* isolated neutral As–As atom pair, zero of energy at infinitely separated atoms, lowest electronic state obtained: scalar-relativistic Hartree-Fock (remark: not checked against measurements) E_int at R = 0.6 Å 978.6 eV, E_int at R = 0.7 Å 560.1 eV, E_int at R = 0.8 Å 318.0 eV, E_int at R = 0.9 Å 190.2 eV, E_int at R = 1 Å 119.0 eV, E_int at R = 1.1 Å 76.61 eV
* two-atom system of uncharged Fe and Cs in free space, zero of energy at infinitely separated atoms, lowest electronic state obtained: scalar-relativistic ωB97M-V (remark: not checked against measurements) E_int at R = 0.3 Å 8777.8 eV, E_int at R = 0.35 Å 5922.2 eV, E_int at R = 0.4 Å 4153.9 eV, E_int at R = 0.45 Å 2968.4 eV, E_int at R = 0.5 Å 2119.4 eV, E_int at R = 0.6 Å 1143.6 eV
* an isolated pair of neutral C and Ag atoms, lowest electronic state found, relative to the separate atoms: scalar-relativistic LDA (remark: not checked against measurements) E_int at R = 0.15 Å 9278.4 eV, E_int at R = 0.2 Å 5459.6 eV, E_int at R = 0.25 Å 3430.2 eV, E_int at R = 0.3 Å 2243.3 eV, E_int at R = 0.35 Å 1527.1 eV, E_int at R = 0.4 Å 1080.9 eV
* two-atom system of uncharged Al and Kr in free space, zero of energy at infinitely separated atoms, lowest electronic state obtained: scalar-relativistic MP2 (remark: not checked against measurements) E_int at R = 2 Å 2.960 eV, E_int at R = 2.2 Å 1.597 eV, E_int at R = 2.4 Å 0.874 eV, E_int at R = 2.6 Å 0.471 eV, E_int at R = 2.8 Å 0.240 eV, E_int at R = 3 Å 0.109 eV
* an isolated pair of neutral Cl and W atoms, lowest electronic state found, relative to the separate atoms: scalar-relativistic r²SCAN (remark: not checked against measurements; lacks spin-orbit coupling, which matters here) E_int at R = 1.6 Å 5.816 eV, E_int at R = 1.8 Å -0.693 eV, E_int at R = 2 Å -3.395 eV
* two-atom system of uncharged Lu and Tl in free space, zero of energy at infinitely separated atoms, lowest electronic state obtained: scalar-relativistic Hartree-Fock (remark: not checked against measurements; lacks spin-orbit coupling, which matters here) E_int at R = 1.2 Å 135.4 eV, E_int at R = 1.3 Å 90.69 eV, E_int at R = 1.4 Å 61.69 eV, E_int at R = 1.5 Å 42.49 eV, E_int at R = 1.6 Å 29.60 eV, E_int at R = 1.8 Å 14.30 eV
* two-atom system of uncharged Be and Y in free space, zero of energy at infinitely separated atoms, lowest electronic state obtained: scalar-relativistic LDA (remark: not checked against measurements) E_int at R = 2.4 Å -0.978 eV
* two-atom system of uncharged Sc and Ta in free space, zero of energy at infinitely separated atoms, lowest electronic state obtained: scalar-relativistic r²SCAN (remark: not checked against measurements; lacks spin-orbit coupling, which matters here) E_int at R = 1.6 Å 5.040 eV, E_int at R = 1.8 Å 0.037 eV, E_int at R = 2 Å -1.754 eV, E_int at R = 2.2 Å -2.124 eV
* an isolated pair of neutral Rb and Cd atoms, lowest electronic state found, relative to the separate atoms: scalar-relativistic CCSD(T) (remark: not checked against measurements) E_int at R = 0.4 Å 5104.0 eV, E_int at R = 0.45 Å 3590.3 eV, E_int at R = 0.5 Å 2600.3 eV, E_int at R = 0.6 Å 1481.7 eV, E_int at R = 0.7 Å 897.4 eV, E_int at R = 0.8 Å 548.5 eV
* two-atom system of uncharged Mo and Pd in free space, zero of energy at infinitely separated atoms, lowest electronic state obtained: scalar-relativistic r²SCAN (remark: not checked against measurements) E_int at R = 0.3 Å 11328.1 eV, E_int at R = 0.35 Å 7784.6 eV, E_int at R = 0.4 Å 5389.5 eV, E_int at R = 0.45 Å 3808.1 eV, E_int at R = 0.5 Å 2783.1 eV, E_int at R = 0.6 Å 1589.9 eV
* two-atom system of uncharged Lu and Hf in free space, zero of energy at infinitely separated atoms, lowest electronic state obtained: scalar-relativistic ωB97M-V (remark: not checked against measurements; lacks spin-orbit coupling, which matters here) E_int at R = 1.1 Å 156.2 eV, E_int at R = 1.2 Å 97.91 eV, E_int at R = 1.3 Å 62.29 eV, E_int at R = 1.4 Å 40.00 eV, E_int at R = 1.5 Å 25.68 eV, E_int at R = 1.6 Å 16.46 eV
* an isolated pair of neutral Mg and As atoms, lowest electronic state found, relative to the separate atoms: scalar-relativistic r²SCAN (remark: not checked against measurements) E_int at R = 1.8 Å 2.655 eV, E_int at R = 2 Å 0.499 eV, E_int at R = 2.2 Å -0.368 eV, E_int at R = 2.4 Å -0.745 eV